DFT-r2SCAN predicts that the cubic Tl2SnI6(111) surface (space group Fm-3m) has an E_vac − E_VBM of 6.27 eV.